First-principles data

Crystal; Case; Method; Remark; Result
amorphous In-Ga-Zn oxide (In:Ga:Zn = 2:1:3); Ga atom (bonded to 4 O at 1.81 to 1.90 Å), defect-free, quenched sample 5; LAK on r2SCAN geometries; "such values missed their lab check; a learned potential made the glass"; ⁷¹Ga C_Q 19.2 MHz
amorphous In-Ga-Zn oxide (In:Ga:Zn = 1:4:1); "Ga atom (bonded to 4 O; to 5 O without the defect; 2.95 Å from the defect) at an O vacancy (charge 0; the missing O was bonded to 2 Ga; nearest metals Ga at 1.7 Å, Ga at 1.7 Å, Zn at 2.7 Å, Ga at 2.9 Å and Zn at 3.1 Å)"; HSE06 on r2SCAN geometries; "such values missed their lab check; a learned potential made the glass"; ⁷¹Ga C_Q -30.7 MHz
amorphous InGaZnO_x (In/Ga/Zn molar ratio 1/2/1); Ga atom (bonded to 4 O at 1.82 to 1.89 Å) (the highest in coupling of 3 such), pristine structure from quench run 6; LAK on r2SCAN geometries; "such values missed their lab check; a learned potential made the glass"; ⁷¹Ga C_Q 24.2 MHz
amorphous InGaZnO_x (In/Ga/Zn molar ratio 3/2/1); "Ga atom (bonded to 4 O; 3.36 Å from the defect) at an O vacancy with one H 2.8 Å away (charge -1; as H on metal; the missing O was bonded to 4 In; the metals nearest to the vacant site are In at 1.7 Å, In at 2.0 Å, In at 2.2 Å, In at 2.4 Å and Ga at 3.4 Å)"; HSE06 on r2SCAN geometries; "such values missed their lab check; a learned potential made the glass; it may ionize in a larger cell; metals trap two of the electrons, and in HSE06 such forms are almost never as stable as charge +1"; ⁷¹Ga C_Q 15.4 MHz
amorphous InGaZnO_x (In/Ga/Zn molar ratio 2/3/1); "Ga atom (neighbours O at 1.85, 1.86, 1.93 and 1.94 Å; H at 1.87 Å; nearest metal Zn at 2.86 Å; 1.87 Å from the defect) at interstitial H (charge -1; as H on metal; nearest metals Ga at 1.9 Å, In at 1.9 Å, Ga at 3.0 Å, Ga at 3.2 Å and Ga at 3.3 Å)"; DFT-r2SCAN; "such values missed their lab check; a learned potential made the glass; usually not the lowest form at this charge"; "⁷¹Ga C_Q -21.6 MHz; asymmetry parameter η of the electric field gradient tensor 0.68"
amorphous In-Ga oxide (In:Ga = 1:5); Ga atom (bonded to 4 O at 1.82 to 1.91 Å), defect-free, quenched sample 5; LAK on r2SCAN geometries; "such values missed their lab check; a learned potential made the glass"; ⁷¹Ga C_Q 16.3 MHz
a-GaZnO (Ga:Zn = 5:1); "Ga atom (bonded to 4 O; 2.84 Å from the defect) at an O vacancy (charge +2; the missing O was bonded to 3 Ga and 1 Zn; nearest metals Ga at 1.9 Å, Ga at 2.3 Å, Zn at 2.5 Å, Ga at 2.8 Å and Ga at 3.0 Å)"; DFT-r2SCAN; "such values missed their lab check; a learned potential made the glass; includes a lasting rearrangement of the glass"; "⁷¹Ga C_Q 14.9 MHz; asymmetry parameter η of the electric field gradient tensor 0.04"
amorphous Ga-Zn oxide (Ga:Zn = 2:1); "Ga atom (bonded to 5 O; 3.55 Å from the defect) at an O vacancy with one H 3.5 Å away (charge -1; as H on metal; the missing O was bonded to 2 Ga and 1 Zn; the metals nearest to the vacant site are Ga at 1.3 Å, Ga at 1.8 Å, Zn at 2.1 Å, Ga at 3.2 Å and Ga at 3.5 Å)"; HSE06 on r2SCAN geometries; "such values missed their lab check; a learned potential made the glass; metals trap two of the electrons"; ⁷¹Ga C_Q -24.7 MHz
a-GaZnO (Ga:Zn = 1:1); "Ga atom (bonded to 4 O; 2.97 Å from the defect) at an O vacancy (charge 0; the missing O was bonded to 1 Ga and 3 Zn; nearest metals Zn at 1.6 Å, Ga at 1.6 Å, Zn at 1.8 Å, Ga at 3.0 Å and Zn at 3.0 Å)"; HSE06 on r2SCAN geometries; "such values missed their lab check; a learned potential made the glass"; ⁷¹Ga C_Q 21.2 MHz
amorphous InGaZnO_x (In/Ga/Zn molar ratio 1/3/2); Ga atom (bonded to 4 O at 1.82 to 1.86 Å) (the 3rd highest in coupling of 3 such), pristine structure from quench run 8; LAK on r2SCAN geometries; "such values missed their lab check; a learned potential made the glass"; ⁷¹Ga C_Q -8.8 MHz
amorphous In-Ga oxide (In:Ga = 1:2); "Ga atom (bonded to 4 O; 3.25 Å from the defect) at interstitial H (charge -1; as a hydroxyl; nearest metals Ga at 2.5 Å, In at 2.7 Å, Ga at 3.1 Å, In at 3.2 Å and Ga at 3.2 Å)"; LAK on r2SCAN geometries; "such values missed their lab check; a learned potential made the glass; the structure isn't a minimum in HSE06; metals trap two of the electrons, and in HSE06 such forms are almost never as stable as charge +1; includes a lasting rearrangement of the glass; the sign means little, as η is near 1"; ⁷¹Ga C_Q -12.6 MHz
amorphous InGaZnO_x (In/Ga/Zn molar ratio 5/1/3); "Ga atom (bonded to 5 O; 3.48 Å from the defect) at an O vacancy holding two H (charge 0; as two H on metals; the missing O was bonded to 2 In and 2 Zn; nearest metals In at 2.1 Å, Zn at 2.3 Å, In at 2.4 Å, Zn at 2.6 Å and Zn at 3.7 Å)"; HSE06 on r2SCAN geometries; "such values missed their lab check; a learned potential made the glass"; ⁷¹Ga C_Q 9.4 MHz
amorphous Ga2O3; "Ga atom (bonded to 5 O; 3.08 Å from the defect) at interstitial H (charge -1; as H on metal; nearest metals Ga at 1.6 Å, Ga at 2.3 Å, Ga at 3.0 Å, Ga at 3.1 Å and Ga at 3.2 Å)"; HSE06 on r2SCAN geometries; "such values missed their lab check; a learned potential made the glass; usually not the lowest form at this charge"; ⁷¹Ga C_Q 18.8 MHz
amorphous InGaZnO_x (In/Ga/Zn molar ratio 3/1/1); "Ga atom (bonded to 4 O; 3.63 Å from the defect) at interstitial H (charge -1; as a hydroxyl; nearest metals Ga at 2.4 Å, Zn at 2.5 Å, In at 2.6 Å, In at 2.8 Å and In at 2.9 Å)"; HSE06 on r2SCAN geometries; "such values missed their lab check; a learned potential made the glass; it may ionize in a larger cell; metals trap two of the electrons, and in HSE06 such forms are almost never as stable as charge +1; includes a lasting rearrangement of the glass"; ⁷¹Ga C_Q -21.9 MHz
a-InGaO (In:Ga = 1:1); Ga atom (bonded to 5 O at 1.90 to 2.04 Å), pristine structure from quench run 5; LAK on r2SCAN geometries; "such values missed their lab check; a learned potential made the glass"; ⁷¹Ga C_Q 14.3 MHz
amorphous InGaZnO4; "Ga atom (bonded to 4 O; to 5 O without the defect; 2.43 Å from the defect) at an O vacancy (charge +2; the missing O was bonded to 2 Ga and 1 Zn; nearest metals Zn at 2.1 Å, Ga at 2.4 Å, Zn at 2.9 Å, Ga at 2.9 Å and In at 3.1 Å)"; LAK on r2SCAN geometries; "such values missed their lab check; a learned potential made the glass"; ⁷¹Ga C_Q -17.5 MHz
a-GaZnO (Ga:Zn = 1:2); "Ga atom (bonded to 4 O; 3.07 Å from the defect) at an O vacancy holding one H (charge -1; as H on metal; the missing O was bonded to 1 Ga and 3 Zn; nearest metals Zn at 1.8 Å, Zn at 1.9 Å, Zn at 1.9 Å, Ga at 2.3 Å and Zn at 3.2 Å)"; DFT-r2SCAN; "such values missed their lab check; a learned potential made the glass; metals trap two of the electrons, and in HSE06 such forms are almost never as stable as charge +1; the sign means little, as η is near 1"; "⁷¹Ga C_Q 7.0 MHz; asymmetry parameter η of the electric field gradient tensor 0.94"